Computed values

crystal; space group; method; enthalpy of formation [eV/atom]
BaF6O2Y2; C2/m; r2SCAN+rVV10; -3.90